Computed values

compound; space group; case; theory; remark; result; experimental value
VPt3Te8; P-3m1, #164; neutral Te vacancy (Vac_{Te}) (site 1 of 4), supercell size: 36 atoms; rVV10; -; "DOS near E_F (about ±0.4 eV) 0.491 states/eV per atom; spin polarization near E_F 35.93 %; total spin magnetic moment of the cell 5.983 Bohr magnetons; largest on-site spin moment 2.009 Bohr magnetons"; -
Cs2SrSn2S4; C2/m, #12; In-for-Sn substitution (In_{Sn}), 1-in-6 replacement; r²SCAN+SOC; -; "calculated largest gap near E_F 0.800 eV; calculated highest occupied to lowest unoccupied eigenvalue gap 0.000 eV"; -
CoPdAu2In; P3m1, #156; neutral In antisite on the Au site (In_{Au}) (11-fold site), supercell size: 30 atoms; r²SCAN; -; "DOS near E_F (about ±0.4 eV) 0.459 states/eV per atom; total spin magnetic moment of the cell 0.095 Bohr magnetons; largest on-site spin moment 2.139 Bohr magnetons"; -
CoCu5Pd3; Imm2; -; EAM (force field); -; "G_Hill 36.53 GPa; Young's modulus (Voigt–Reuss–Hill average) 100.7 GPa; largest normal-mode wavenumber at the simulation cell's Brillouin-zone center 225.6 1/cm; excess enthalpy over a mechanical mixture of I4/mmm CoPd8 and I4/mmm CoCu8 -4.690 meV/atom; VRH Poisson's ratio 0.378; longitudinal sound speed in the polycrystalline material 4.327 km s⁻¹"; -
AuIn; P21/m, #11; neutral In vacancy (V_{In}), supercell size: 24 atoms; r²SCAN; -; "average displacement of first-nearest-neighbor atoms away from the defect site 0.077 Å; maximum displacement of a host atom from its unrelaxed position 0.186 Å"; -
hcp Al; P63/mmc; Au substituting for Al, 1 in 36; WC; doubtful; DOS near E_F (about ±0.4 eV) 0.376 states/eV per atom; -
Cd2ZnTe3; P1, #1; vanadium-for-Zn substitution (site 2 of 2), 1-in-4 replacement; r²SCAN+D3(BJ); -; "total spin magnetic moment of the cell 3 Bohr magnetons; largest on-site spin moment 2.650 Bohr magnetons"; -
ScHf2Ga9; P4/mmm; neutral Sc interstitial, 48-atom cell; PBEsol; -; DOS near E_F (about ±0.4 eV) 0.361 states/eV per atom; -
Na3Cu3P2S8; P1, #1; -; r²SCAN; -; V/N 20.1 A^3/atom; -
In7GaSe8; -; 2D sheet; HISS; doubtful; E_vac − E_CBM 4.07 eV; -
FePd3Au; C2/c, #15; (001) surface plane, 6.7-Å-thick slab; MACE-MPA-0 (machine-learned potential); -; E_surf 1.24 J m-2; -
chalcopyrite zinc tin diphosphide; I-42d, #122; Bi-for-P substitution (Bi_{P}), 1-in-16 replacement; mBJ; -; "calculated largest gap near E_F 1.101 eV; calculated highest occupied to lowest unoccupied eigenvalue gap 1.101 eV"; undoped ZnSnP2 (I-42d): band gap 1.62 eV
Pb4SSe3; C2/m, #12; (010) surface plane, 10.7-Å-thick slab; HSE06; -; ionisation energy 4.79 eV; -
SrZn3Ga9; P-1, #2; -; PBEsol; -; DOS near E_F (about ±0.4 eV) 0.344 states/eV per atom; -
D022 Pd3In; -; Al-for-In substitution (Al_{In}), 1-in-8 replacement; r²SCAN+SOC; doubtful: it includes the strain energy of another functional's geometry; substitutional energy -0.38 eV; -
Rb2NbBr4I2; I4/mmm, #139; -; PBEsol; doubtful: a missing or small moment may come from starting with too little spin, or none; DOS near E_F (about ±0.4 eV) 0.725 states/eV per atom; -
LiIrPb2O6; R3; In substituting for Pb (site 2 of 2), 1 in 8; HSE06; -; substitutional energy -1.39 eV; -
SnSi2Ge3; P63mc, #186; -; r²SCAN; -; "a-axis lattice constant 4.039 Å; lattice parameter c 20.06 Å"; -
WRu3; I4/mmm, #139; -; HSE06; doubtful: it includes the strain energy of another functional's geometry; formation energy 0.01 eV per atom; -
VPt12Au3; P4/mmm, #123; neutral Pt vacancy (Vac_{Pt}) (site 1 of 5), 32-atom supercell, elemental reference states; HSE06; doubtful: it includes the strain energy of another functional's geometry; formation enthalpy 1.41 eV; -
Rh4Pt5Zn; P4/mmm, #123; (110) surface plane, 5.8-Å-thick slab; r²SCAN+SOC; -; DOS near E_F (about ±0.2 eV) 1.370 states/eV per atom; -
Cs2ThCl6; Fm-3m, #225; (111) surface plane, 12.3-Å-thick slab; HSEsol; -; E_vac − E_CBM 1.48 eV; -
PuNiC2; Amm2, #38; -; LDA; -; "DOS near E_F (about ±0.4 eV) 1.581 states/eV per atom; spin polarization near E_F 75.99 %; largest on-site spin moment 4.863 Bohr magnetons"; -
Pt2In3; P-3m1, #164; Ga-for-Pt substitution (Ga_{Pt}), 1-in-12 replacement; rMS-RPBEl; doubtful: it includes the strain energy of another functional's geometry; substitutional energy 1.81 eV; -
Fe7NiB4; Amm2, #38; neutral Fe vacancy (V_{Fe}) (site 2 of 5), 36-atom supercell, elemental reference states; PBEsol; -; formation enthalpy 2.26 eV; -
ZrCo3Si2; C2/m; -; LDA; -; DOS near E_F (about ±0.4 eV) 0.745 states/eV per atom; -
Sc3Ti5N8; R-3m; -; SevenNet-0 (machine-learned potential); -; "elastic constant C44 142.8 GPa; largest normal-mode wavenumber at the simulation cell's Brillouin-zone center 566.2 1/cm; VRH Poisson's ratio 0.292; longitudinal sound speed in the polycrystalline material 8.982 km s⁻¹; transverse wave speed c_T in a polycrystalline solid 4.866 km s⁻¹; θ_D from the mean sound velocity 743.4 K"; -
Mg2CrFeAl2O8; Imm2, #44; -; PBEsol; not the ground state; formation energy -2.37 eV per atom; -
AuAg; Pmma, #51; (001) surface plane, 15.0-Å-thick slab; PBEsol; doubtful; DOS near E_F (about ±0.2 eV) 0.283 states/eV per atom; -
2H delafossite silver aluminium oxide; -; (10-10) surface plane, 10.0-Å-thick slab; SG4; -; ionisation energy 5.07 eV; -
ThCrS3; Pnma; (100) surface, 3.5 Å film; HSE06; not the ground state; ionisation energy 6.18 eV; -
Sr2MnS2F2; P-4m2; neutral Mn-on-Sr antisite, 28-atom cell; MS1; -; "total spin magnetic moment of the cell 5 Bohr magnetons; largest on-site spin moment 4.612 Bohr magnetons"; -